Computed values

We ran r2SCAN on r2SCAN+rVV10 geometries on reacted CO (turned into C2H3O (with CH3 from the slab, on O)) on OCH3-terminated α-cristobalite SiO2(101) (4.9 OCH3/nm²) (at a coverage of 0.61/nm²) (remark: other products may be lower) and found that its vacuum-level shift upon adsorption (vs. the adsorbate-free surface) is 0.39 eV.